DFT results

* hydroxylated (101) face of α-cristobalite SiO<sub>2</sub> with 4.9 OH nm⁻² present as single silanols, band of the wag of CH2 bonded to two C (mixed with the twist of CH2 bonded to C and N; rock of CH2 bonded to C and N; the lower in wavenumber of 2 such; one mode per cell) at the reacting site after the step O-H* + SiMe3(NC4H8) → O-SiMe2(NC4H8)* + CH4, cell area 1.6 nm²: DFT-PBEsol (remark: not checked against measurements; the product may have lower forms; rough, from few k-points) total in-plane IR intensity per cell (both components added) 8.4 km/mol
* β-Si3N4(10-10) with 4.5 NH2 and 4.5 NH per nm², band of the scissor of NH2 bonded to Hf and Si (mixed with the scissor of NH2 bonded to Si; one mode per cell) at the reacting site after the step N-H* + HfCl4 → N-HfCl3* + HCl, 1.3 nm² cell: rev-vdW-DF2 (remark: not checked against measurements; the product may have lower forms) IR band intensity per simulation cell (electric field along the surface normal) 17 km/mol
* clean Si0.75Ge0.25(001)-2×1, band of the rock of PH2 bonded to Si (one mode per cell) at the reacting site after the step PH3(g) → PH2* + H* (at the two atoms of one dimer (bare Si and bare Si)), 2.4 nm² cell: rev-vdW-DF2 (remark: not checked against measurements; the product may have lower forms) IR band intensity per simulation cell (electric field along the surface normal) 2.1 km/mol
* Co(0001) (clean), band of the symmetric Co-O stretch of O bonded to three Co (one mode per cell) at the reacting site after the step MoO2Cl2 → MoOCl2* + O*, cell area 0.8 nm²: r²SCAN+rVV10 (remark: not checked against measurements; the product may have lower forms) IR band intensity per simulation cell (electric field along the surface normal) 3.2 km/mol
* otherwise H-terminated Si(110), band of the Si-H stretch of SiH bonded to Ge and two Si (one mode per cell) at the reacting site after the step GeH3* → GeH* + H2(g) (at two bonded surface atoms (Ge-GeH3 and Ge-H)), cell area 1.3 nm²: r²SCAN+rVV10 (remark: not checked against measurements; the product may have lower forms) IR band intensity per simulation cell (electric field along the surface normal) 3.8 km/mol
* bare Ru(0001), band of the bend of CH bonded to two C, Pt and Ru (mixed with the twist of CH2 bonded to C and Ru; the 3rd highest in wavenumber of 8 such; one mode per cell) at the reacting site after the step Pt(MeCp)Me3 → C9H15Pt* + H* (Pt(MeCp)Me3 dissociates at a C-H bond of the ring's methyl), 1.0 nm² cell: r²SCAN+rVV10 (remark: not checked against measurements; the product may have lower forms) IR band intensity per simulation cell (electric field along the surface normal) 0.0 km/mol
* amorphous InGaZnO4 with 6.9 OH per nm², band of the O-H stretch of OH bonded to Ga (one mode per cell) at the reacting site after the step O-H* + SiMe3(NMe2) → O-SiMe3* + HNMe2, 1.2 nm² cell: DFT-PBEsol (remark: not checked against measurements; one small patch, and a learned potential made the glass; the product may have lower forms) IR band intensity per simulation cell (electric field along the surface normal) 3.6 km/mol
* bare hexagonal-structure La<sub>2</sub>O<sub>3</sub>(0001) slab, band of the Hf-Cl stretch of Cl bonded to Hf and La (one mode per cell) at the reacting site after the step HfCl4 → HfCl3* + Cl*, cell area 1.2 nm²: DFT-PBEsol (remark: not checked against measurements; other bonds also changed, which the equation doesn't show; the product may have lower forms; rough, from few k-points) total in-plane IR intensity per cell (both components added) 160 km/mol
* amorphous HfO<sub>2</sub> with 6.7 OH/nm², band of the O-H stretch of weakly hydrogen-bonded OH bonded to two Hf (the lower in wavenumber of 2 such; one mode per cell) at the reacting site before the step O-HfCl3* + H2O → O-HfCl2(OH)* + HCl (earlier: HfCl4 binds at O-H and loses Cl as HCl), cell area 1.2 nm²: r²SCAN+rVV10 (remark: not checked against measurements; one small patch, and a learned potential made the glass) IR band intensity per simulation cell (electric field along the surface normal) 79 km/mol
* Ir(111) (clean), band of the Ir-C stretch of CH3 bonded to Ir (one mode per cell) at the reacting site after the step SiMe3* → SiMe2* + Me* (earlier: SiMe3(NMe2) dissociates at its bond to NMe2), cell area 1.0 nm²: DFT-PBEsol (remark: not checked against measurements; the product may have lower forms) IR band intensity per simulation cell (electric field along the surface normal) 0.1 km/mol
* hydroxylated α-Al2O3(0001), with 15.3 bridging OH per nm², band of the antisymmetric deformation of CH3 bonded to O (mixed with the umbrella of CH3 bonded to O; 4 modes per cell) at the reacting site after the step O-H* + SiPh(OMe)3 → O-SiPh(OMe)2* + MeOH, 1.4 nm² cell: DFT-PBEsol (remark: not checked against measurements; the product may have lower forms; rough, from few k-points) total in-plane IR intensity per cell (both components added) 21 km/mol
* Mo(110) (clean), band of the umbrella of CH3 bonded to Mo and Si (mixed with the antisymmetric deformation of CH3 bonded to Mo and Si; 3 modes per cell) at the reacting site after the step SiMe3(NMe2) → SiMe3* + NMe2*, cell area 1.1 nm²: rev-vdW-DF2 (remark: not checked against measurements; the product may have lower forms) IR band intensity per simulation cell (electric field along the surface normal) 1.6 km/mol